Simulation summary

We ran rev-vdW-DF2 on BGaP2 (P-6m2) and found that its elastic constant C13 is 2.76 GPa, its elastic constant C33 is 19.77 GPa, its elastic constant C44 is 4.46 GPa and its Poisson's ratio (Hill average) is 0.299.
We ran PBEsol on Al2SbAs (P-4m2) and found that its elastic constant C13 is 46.39 GPa, its elastic constant C33 is 91.85 GPa, its elastic constant C44 is 42.20 GPa, its Poisson's ratio (Hill average) is 0.272, its Vickers hardness (empirical estimate) is 5.010 GPa and its longitudinal speed of sound in a polycrystal is 5.145 km/s.
When C2MoZr (P4/mmm) (on the lattice of TaMoC2) is calculated with r2SCAN, the elastic constant C13 is 155.1 GPa, the elastic constant C33 is 771.0 GPa, the elastic constant C44 is 183.0 GPa, the Poisson's ratio (Hill average) is 0.251, the longitudinal speed of sound in a polycrystal is 9.052 km/s and the transverse speed of sound in a polycrystal is 5.221 km/s.
When AsCl2KSr2 (P-6m2) is calculated with PBEsol, the elastic constant C13 is 10.17 GPa, the elastic constant C33 is 54.08 GPa, the elastic constant C44 is 9.57 GPa, the Poisson's ratio (Hill average) is 0.286, the longitudinal speed of sound in a polycrystal is 3.700 km/s and the transverse speed of sound in a polycrystal is 2.024 km/s.
We ran PBE on In2AlP2As (P3m1) and found that its elastic constant C13 is 33.04 GPa, its elastic constant C33 is 123.2 GPa and its elastic constant C44 is 29.30 GPa.
We ran PBE on MgHgZn2Te4 (P-4m2) and found that its elastic constant C13 is 31.21 GPa, its elastic constant C33 is 53.21 GPa, its elastic constant C44 is 22.00 GPa, its Poisson's ratio (Hill average) is 0.311, its longitudinal speed of sound in a polycrystal is 3.300 km/s and its transverse speed of sound in a polycrystal is 1.728 km/s.
We ran PBEsol on B6Sb (R-3m) and found that its elastic constant C13 is 52.66 GPa, its elastic constant C33 is 306.7 GPa, its elastic constant C44 is 133.0 GPa, its Poisson's ratio (Hill average) is 0.178, its longitudinal speed of sound in a polycrystal is 8.985 km/s and its transverse speed of sound in a polycrystal is 5.621 km/s.
When InN2Sc (P-4m2) is calculated with PBE, the elastic constant C13 is 108.3 GPa, the elastic constant C33 is 153.1 GPa and the elastic constant C44 is 59.40 GPa.
When Mg3SeTe2 (P3m1) is calculated with LDA, the elastic constant C13 is 29.32 GPa, the elastic constant C33 is 67.02 GPa, the elastic constant C44 is 11.33 GPa, the Poisson's ratio (Hill average) is 0.356, the longitudinal speed of sound in a polycrystal is 4.022 km/s and the transverse speed of sound in a polycrystal is 1.904 km/s.
We ran PBEsol on AlGaN3Sc (P3m1) and found that its elastic constant C13 is 93.93 GPa, its elastic constant C33 is 504.9 GPa, its elastic constant C44 is 118.4 GPa, its Poisson's ratio (Hill average) is 0.244, its longitudinal speed of sound in a polycrystal is 8.947 km/s and its transverse speed of sound in a polycrystal is 5.204 km/s.
When Se2Si (I-42d) (on the lattice of GeSe2) is calculated with PBE, the elastic constant C13 is 11.85 GPa, the elastic constant C33 is 32.35 GPa, the elastic constant C44 is 17.71 GPa, the Poisson's ratio (Hill average) is 0.145, the longitudinal speed of sound in a polycrystal is 2.946 km/s and the transverse speed of sound in a polycrystal is 1.898 km/s.
When C2TaZr (P4/mmm) is calculated with optB86b-vdW, the elastic constant C13 is 108.8 GPa, the elastic constant C33 is 639.8 GPa, the elastic constant C44 is 180.6 GPa, the Poisson's ratio (Hill average) is 0.205, the longitudinal speed of sound in a polycrystal is 7.328 km/s and the transverse speed of sound in a polycrystal is 4.463 km/s.
We ran r2SCAN on bct Sn (I4/mmm) and found that its elastic constant C13 is 46.65 GPa, its elastic constant C33 is 78.17 GPa, its elastic constant C44 is 9.54 GPa, its Poisson's ratio (Hill average) is 0.382, its longitudinal speed of sound in a polycrystal is 3.060 km/s and its transverse speed of sound in a polycrystal is 1.337 km/s. In experiments on Sn (I41/amd), the longitudinal speed of sound is 3.32 km/s (293 K, isotropic solid) and the transverse speed of sound is 1.67 km/s (293 K, isotropic solid). In experiments on Sn (beta (white tin), I41/amd), the Poisson's ratio is 0.33.
When O2PbSeZr (P4/mmm) is calculated with PBE, the elastic constant C13 is 27.06 GPa, the elastic constant C33 is 135.4 GPa, the elastic constant C44 is 23.24 GPa and the Poisson's ratio (Hill average) is 0.279.
When Rb2InAlSe4 (I-42m) is calculated with PBEsol, the elastic constant C13 is 8.83 GPa, the elastic constant C33 is 77.95 GPa and the elastic constant C44 is 10.77 GPa.
We ran PBE on VNbC2 (P4/mmm) and found that its elastic constant C13 is 120.9 GPa, its elastic constant C33 is 643.3 GPa, its elastic constant C44 is 175.5 GPa, its Poisson's ratio (Hill average) is 0.219, its longitudinal speed of sound in a polycrystal is 9.148 km/s and its transverse speed of sound in a polycrystal is 5.487 km/s.
When C2NbTa (P4/mmm) is calculated with PBEsol, the elastic constant C13 is 103.7 GPa, the elastic constant C33 is 810.9 GPa and the elastic constant C44 is 192.4 GPa.
We ran PBEsol on Ni2NCl (P-4m2) and found that its elastic constant C13 is 99.48 GPa, its elastic constant C33 is 257.7 GPa, its elastic constant C44 is 12.64 GPa, its Poisson's ratio (Hill average) is 0.386, its longitudinal speed of sound in a polycrystal is 5.093 km/s and its transverse speed of sound in a polycrystal is 2.197 km/s.
We ran PBEsol on Cd2STe (R-3m) and found that its elastic constant C13 is 52.36 GPa, its elastic constant C33 is 99.71 GPa, its elastic constant C44 is 32.25 GPa, its Poisson's ratio (Hill average) is 0.329, its longitudinal speed of sound in a polycrystal is 3.864 km/s and its transverse speed of sound in a polycrystal is 1.952 km/s.
We ran PBE on HgMgS2 (P-4m2) and found that its elastic constant C13 is 45.58 GPa, its elastic constant C33 is 61.61 GPa and its elastic constant C44 is 25.26 GPa.
When hcp Al is calculated with optB88-vdW, the elastic constant C13 is 50.60 GPa, the elastic constant C33 is 83.64 GPa and the elastic constant C44 is 2.86 GPa.
When InGaS2 (R3m) is calculated with PBE+D3, the elastic constant C13 is 13.13 GPa, the elastic constant C33 is 36.02 GPa and the elastic constant C44 is 12.80 GPa.
When NiCuAl2 (P4/mmm) is calculated with PBEsol, the elastic constant C13 is 133.1 GPa, the elastic constant C33 is 195.7 GPa, the elastic constant C44 is 119.0 GPa, the Drude plasma energy (mean over directions) is 6.941 eV, the Drude plasma energy (in the basal plane) is 6.998 eV and the Drude plasma energy (along c) is 6.825 eV.
When GaB4N5 (R3m) is calculated with GFN1-xTB (tight binding), the elastic constant C13 is 123.5 GPa, the elastic constant C33 is 625.8 GPa, the elastic constant C44 is 187.0 GPa, the Poisson's ratio (Hill average) is 0.202, the Vickers hardness (empirical estimate) is 32.72 GPa and the longitudinal speed of sound in a polycrystal is 11.54 km/s.
We ran r2SCAN on AsGa4P3 (I-42m) and found that its elastic constant C13 is 58.58 GPa, its elastic constant C33 is 135.6 GPa, its elastic constant C44 is 70.19 GPa, its Poisson's ratio (Hill average) is 0.231, its Vickers hardness (empirical estimate) is 8.359 GPa and its longitudinal speed of sound in a polycrystal is 5.959 km/s.
When Lu2Si3N4O3 (P-421m) is calculated with PBE, the elastic constant C13 is 75.19 GPa, the elastic constant C33 is 279.5 GPa, the elastic constant C44 is 71.74 GPa, the Poisson's ratio (Hill average) is 0.259, the longitudinal speed of sound in a polycrystal is 6.596 km/s and the transverse speed of sound in a polycrystal is 3.762 km/s.
When GaN (P-6m2) is calculated with LDA (remark: doubtful: it relaxed to a cell whose proportions differ from the given one's by over 8%), the elastic constant C13 is 41.05 GPa, the elastic constant C33 is 45.33 GPa, the elastic constant C44 is 24.14 GPa and the Poisson's ratio (Hill average) is 0.328. In experiments on GaN (P63mc), the Poisson's ratio is 0.18 (single crystal, 298 K).
We ran PBEsol on Al5As2P3 (I-4m2) and found that its elastic constant C13 is 61.35 GPa, its elastic constant C33 is 118.6 GPa, its elastic constant C44 is 55.82 GPa, its Poisson's ratio (Hill average) is 0.274, its Vickers hardness (empirical estimate) is 6.515 GPa and its longitudinal speed of sound in a polycrystal is 6.869 km/s.
We ran PBE on Zn6S3Te2Se (P31m) and found that its elastic constant C13 is 30.61 GPa, its elastic constant C33 is 112.2 GPa, its elastic constant C44 is 22.32 GPa, its Poisson's ratio (Hill average) is 0.292, its longitudinal speed of sound in a polycrystal is 4.344 km/s and its transverse speed of sound in a polycrystal is 2.354 km/s.
When LiNiO2 (P4/mmm) is calculated with PBEsol, the elastic constant C13 is 102.6 GPa, the elastic constant C33 is 493.0 GPa, the elastic constant C44 is 111.8 GPa, the Poisson's ratio (Hill average) is 0.279, the longitudinal speed of sound in a polycrystal is 7.878 km/s and the transverse speed of sound in a polycrystal is 4.362 km/s.
We ran PBEsol on CdO3Zr (R3c) and found that its elastic constant C13 is 127.4 GPa, its elastic constant C33 is 206.9 GPa and its elastic constant C44 is 69.72 GPa.
When C2TiV (P4/mmm) is calculated with PBE, the elastic constant C13 is 121.2 GPa, the elastic constant C33 is 600.1 GPa, the elastic constant C44 is 185.3 GPa, the Drude plasma energy (mean over directions) is 4.916 eV, the Drude plasma energy (in the basal plane) is 4.613 eV and the Drude plasma energy (along c) is 5.473 eV.